hexagonal BaPPt in P-6m2 by r²SCAN, from the Fermi surface -> mean plasma frequency 4.66 eV